{"formula": "a-InGaZnO (In:Ga:Zn = 10:1:1)", "case": "In atom (bonded to 5 O; to 6 O without the defect; 3.87 Å from the defect) at interstitial H (charge -1; as H on metal; nearest metals In at 1.7 Å, Zn at 2.2 Å, Ga at 3.0 Å, In at 3.1 Å and In at 3.5 Å)", "xc": "HSE06 on r²SCAN geometries", "remark": "such values missed their lab check, which had only other elements; a learned potential made the glass; usually not the lowest form at this charge; includes a lasting rearrangement of the glass; the sign means little, as η is near 1", "¹¹⁵In NQCC (C_Q) [MHz]": -352}
{"formula": "alpha-quartz GeO2", "case": "H_i–F_O pair, charge +1, spin 1/2, about C1 symmetry, nucleus: O with 2 Ge at 1.76 Å, 1.76 Å from the atom with the most spin", "xc": "r²SCAN on HSE06 geometries", "remark": "this charge is never the stable one", "e²qQ/h for ¹⁷O [MHz]": -6.35, "site spin magnetisation (Voronoi-cell integration) [electrons]": 0.110}
{"formula": "tetragonal ZrAl3", "sg": "I4/mmm", "case": "self-supporting film (orientation (001), thickness 1.08 nm), D023 structure, 7 atomic layers, both faces Al-terminated and cut 2.14 Å above the next Al/Zr layer, 300 K, current along [110]", "xc": "PBEsol on rescaled r²SCAN geometries", "remark": "not checked against measurements", "ballistic electrical conductance per unit transverse length [G₀/nm]": 7.93, "ballistic conductance per unit area [×10¹⁵ S/m²]": 0.572, "bulk-normalized ballistic conductance per area": 1.32, "conductivity relative to bulk at the same constant relaxation time": 1.17}
{"formula": "a single Mn adatom on Cu(110) under 1.5% of biaxial tension", "xc": "transition-state theory on r²SCAN+rVV10", "remark": "not checked against measurements", "adatom hop rate per path along the second-easiest diffusion direction at 25 °C [s⁻¹]": 1.4e-06, "adatom hop rate per path along the second-easiest diffusion direction at 100 °C [s⁻¹]": 0.0071, "adatom hop rate per path along the second-easiest diffusion direction at 250 °C [s⁻¹]": 110, "adatom hop rate per path along the second-easiest diffusion direction at 400 °C [s⁻¹]": 25000}
{"formula": "amorphous In-Ga-Zn oxide (In:Ga:Zn = 2:1:1)", "case": "Ga atom (bonded to 5 O; 2.83 Å from the defect) at an O vacancy holding one H (charge -1; as H on metal; the missing O was bonded to 3 In and 1 Zn; nearest metals Zn at 1.7 Å, In at 1.9 Å, In at 2.0 Å, In at 2.4 Å and Ga at 3.7 Å)", "xc": "HSE06 on r²SCAN geometries", "remark": "such values missed their lab check; a learned potential made the glass; it may ionize in a larger cell; metals trap two of the electrons, and in HSE06 such forms are almost never as stable as charge +1", "⁷¹Ga C_Q [MHz]": -11.5}
{"formula": "Zn2SnO4 (P4122) with Ta on 25% of the Sn sites (3.1×10²¹ cm⁻³)", "case": "periodic array of neutral dopants, at the undoped r2SCAN lattice, no spin-orbit coupling", "xc": "LAK on r²SCAN geometries", "remark": "the same calculation in HSE06 missed its lab check; the mass is rough, as the band is strongly mixed", "electron optical effective mass [m_0]": 0.748, "unscreened Drude plasma energy [eV]": 2.39}
{"formula": "MgZn7Se8", "sg": "F-43m", "case": "Bi on Zn's site, an ordered alloy, on the 4b site with 4 Se neighbours at a mean 2.47 Å", "xc": "r²SCAN with HSE06 band edges + a polaron self-interaction correction", "remark": "such peaks were too low in GaN", "luminescence peak if a centre of charge 0 captures a hole radiatively [eV]": 1.37}
{"formula": "clean (110) surface of InP", "case": "intact adsorbed HfCp(NMe2)3, coverage 0.68 per nm²", "xc": "r²SCAN on r²SCAN+rVV10 geometries", "vacuum level (VL) shift due to the adsorbate, referenced to the adsorbate-free surface [eV]": -1.14}
{"formula": "monoclinic HfO2", "sg": "P2_1/c", "case": "Vac_O–Ti_Hf pair, in its lowest form at each charge", "xc": "r²SCAN", "remark": "the supercell may bias an open shell's anisotropy; not checked against measurements", "minimum principal component of the elastic dipole tensor for q = 0 (positive = expansive) [eV]": -7.4, "median of the three elastic dipole tensor eigenvalues for the defect with charge 0 (positive when the crystal tends to expand) [eV]": -4.0, "highest principal component of the elastic dipole tensor, P_max (charge state 0, positive for expansion of the host) [eV]": -2.3}
{"formula": "the reaction CH3CH2OH* → CH3CHOH* + H* on Ru(0001) precovered with 1.9 (Cp) per nm²", "case": "1.59 nm² cell", "xc": "RPBE//rev-vdW-DF2", "remark": "not checked against measurements", "reaction energy relative to isolated adsorbed species, without coadsorbate interactions [eV]": 0.11}
{"formula": "c-BN", "case": "Vac_B–C_N pair, charge 0, spin 1, about C3v symmetry, nucleus: N with 3 B at 1.53 Å, with the most spin, mean of 3 alike", "xc": "HSE06", "¹⁴N HFC principal value A_ii (lowest in magnitude) [MHz]": 10.2, "¹⁴N principal hyperfine coupling constant (middle by magnitude) [MHz]": 10.5, "largest-magnitude principal component of the nitrogen-14 hyperfine interaction [MHz]": 55.6, "core-polarization correction to the ¹⁴N Fermi-contact hyperfine coupling [MHz]": -15.1}
{"formula": "beta-Si3N4", "case": "C_Si, net spin 1 μB at charge -1 and 0 μB at charge -2", "xc": "r²SCAN", "remark": "one charge is never the lowest (negative U)", "mass-weighted atomic displacement between the relaxed -1 and -2 charge states [amu^½ Å]": 2.36, "maximum atomic displacement between charge states -1 and -2 [Å]": 0.43}
{"formula": "ordered Hf0.5Zr0.5O2", "sg": "Pc", "case": "N_O–Mg_Hf pair, polar orthorhombic phase, Hf and Zr in alternate (001) planes, charge +2, spin 1/2, on the O site with 2 Hf and 1 Zr at a mean 2.11 Å, about C1 symmetry, nucleus: Hf with 6 O at 2.06 to 2.24 Å and 1 N at 2.31 Å, 2.31 Å from the atom with the most spin", "xc": "DD-PBE0 on HSE06 geometries", "remark": "the isotropic part lacks core polarization", "¹⁷⁷Hf isotropic hyperfine parameter a_iso [MHz]": -7.83, "¹⁷⁷Hf dipolar HFC A_dip (A∥ = A_iso + 2A_dip) [MHz]": 0.94}
{"formula": "amorphous ternary oxide containing indium and zinc in a mole ratio of 1 to 5", "case": "O atom (of those within 4 Å) whose 1s level changes most at an O vacancy holding two H (charge 0)", "xc": "LAK ΔSCF on r²SCAN geometries", "remark": "not checked against measurements; a learned potential made the glass", "O 1s core-level shift (CLS) averaged over 6 sites and referenced to the mean O binding energy in the defect-free film [eV]": -0.37, "O 1s core-level binding energy shift relative to the O average in the defect-free film (minimum over 6 sites) [eV]": -0.83, "shift in O 1s core-electron binding energy (ΔCEBE) from the O average of the film without defects, maximum of 6 sites [eV]": 0.19, "1-standard-deviation spread of the O 1s XPS chemical shift over 6 sites [eV]": 0.36}
{"formula": "bare (110)-oriented molybdenum surface", "case": "O atom (bonded to W, and to 3 Mo of the surface) of intact adsorbed WOCl4, coverage 0.89 per nm²", "xc": "RPBE ΔSCF on r²SCAN+rVV10 geometries", "remark": "its lab check passed, but had no case like this; partly dissociated, with a bond stretched by over 18%; at best metastable, as a reacted form is lower", "binding energy of the O 1s photoemission line (zero at the Fermi level, calibrated using one measured line) [eV]": 530.88}
{"formula": "Fe_3/α-cristobalite SiO2(101), F coverage 4.9 per nm²", "case": "lowest form found, unreacted with the surface", "xc": "r²SCAN+rVV10", "remark": "this method missed its lab check; rests on an intact structure that is metastable against reacting with the surface", "island binding energy per atom with respect to well-separated adatoms (> 0 if bound) [eV]": 1.56, "energy required to detach a single atom from the cluster onto the bare surface as an isolated adatom [eV]": 2.43, "E_f/atom, referenced to the bulk metal [eV]": 3.14, "cluster binding energy per atom with respect to atoms in vacuum (> 0 if bound) [eV]": 1.75}
{"formula": "reaction 3 Ni(dmap)2(g) + 1/2 [AlCl3]2(g) + 3/2 H2(g) → Ni3Al(s) + 3 Hdmap(g) + 3 CH3N(CH3)CH2C(CH3)O(g) + 3 HCl(g)", "case": "Hdmap: 1-dimethylamino-2-propanol, dmap: 1-dimethylamino-2-propoxide", "xc": "optB88-vdW//rev-vdW-DF2", "remark": "this method missed its lab check, putting depositions too far uphill", "electronic energy change of the reaction, ΔE [eV]": 2.98, "Δ_rG at 200 °C, p_i = 1 bar for every gas [eV]": -1.52, "Δ_rG at 300 °C, p_i = 1 bar for every gas [eV]": -2.40, "Δ_rG at 400 °C, p_i = 1 bar for every gas [eV]": -3.27}
{"formula": "protonolysis reaction NbF5(g) + PH3(g) → Nb(PH2)F4(g) + HF(g)", "xc": "transition-state theory with Eckart tunneling on PBE0-D3(BJ)//ωB97X-D3(BJ)", "remark": "the same calculation in ωB97M-V missed its lab check on rates", "log10 k_HPL at 100 °C (k in cm³/molecule/s)": -28.7, "log10 k_HPL at 200 °C (k in cm³/molecule/s)": -25.4, "log10 k_HPL at 300 °C (k in cm³/molecule/s)": -23.2, "log10 k_HPL at 400 °C (k in cm³/molecule/s)": -21.6}
{"formula": "hydroxylated hexagonal La2O3(0001), with 10.0 OH per nm²", "case": "etch step HCl(g) → Cl (on 2 La) + H (on 1 OH) (HCl splitting its H-Cl bond, starting over La and O), 1.20 nm² cell", "xc": "r²SCAN+rVV10", "remark": "the surface has many forms, and lower ones may exist; the surface is metastable, as it has a lower form", "slab HOMO energy vs. vacuum before the reaction step [eV]": -4.61, "E_LUMO (slab, before reaction, vs. vacuum) [eV]": -0.85, "change in the slab's outward dipole per simulation cell from the unreacted surface to the products before desorption [e Å]": -0.57}
{"formula": "α-Al2O3", "sg": "R-3c", "case": "Rh_Al, charge -3, spin 1/2, about C1 symmetry, nucleus: Al with 6 O at 1.77 to 2.04 Å, 3.02 Å from the atom with the most spin", "xc": "HSE06", "remark": "this charge is never the stable one", "aluminum-27 nuclear quadrupole coupling eQV_zz/h [MHz]": -7.13, "η_EFG": 0.45, "site spin magnetisation (Voronoi-cell integration) [electrons]": 0.001, "atomic s spin population ρ_s (PAW sphere) [electrons]": 0.001}
{"formula": "cubic RuSi", "sg": "Pm-3m", "case": "self-supporting film (orientation (111), thickness 1.09 nm), 13 atomic layers, both faces Si-terminated, 300 K, current along [10-1]", "xc": "RPBE on rescaled r²SCAN geometries", "remark": "not checked against measurements", "width-normalized ballistic conductance at ΔE_F = +0.1 eV [G₀/nm]": 6.33}
{"formula": "cubic AlMo3", "sg": "Pm-3n", "case": "one P atom captured by the Mo monovacancy, P next to 11 Mo and 1 Al, one Al atom moved from its own site to a site of Mo", "xc": "r²SCAN", "ħω_min of the three P normal modes (frozen host) [meV]": 26, "energy quantum of the second-highest of the three localised phosphorus vibrations with the host held fixed [meV]": 30, "highest of the three localised-mode energies of phosphorus (frozen host) [meV]": 30}
{"formula": "tetragonal P42/nmc Hf0.5Zr0.5O2 with Ge and Ti substituting 6.25% and 6.25% of the cations, respectively", "case": "stress-free, one quasi-random Hf14Zr14Ge2Ti2O64 cell", "xc": "LDA", "remark": "the same calculation in r2SCAN+rVV10 missed its lab check", "energy difference from the polar Pca2_1 phase, E − E(Pca2_1) [meV per formula unit]": -4.6}
{"formula": "the reaction Pt(CH3)2(CO)2* → Pt(CH3)(CO)2* + CH3* on Si-terminated PtSi(011) (axes b < a < c) precovered with 2.5 H per nm²", "case": "1.58 nm² cell", "xc": "harmonic transition-state theory on rev-vdW-DF2", "remark": "this method missed its lab check on clean surfaces' barriers; it may split as it lands; may be too fast, as any rise to the separated fragments isn't counted", "log₁₀ of the forward rate constant k_f (s⁻¹) at 200 °C": 10.6, "log₁₀ of the forward rate constant k_f (s⁻¹) at 300 °C": 10.8, "log₁₀ of the forward rate constant k_f (s⁻¹) at 400 °C": 11.0}